First-principles data

Lu2BeO4 [Pnma, no. 62] by HSE06 → calculated smallest direct band-gap energy Eg,dir 5.64 eV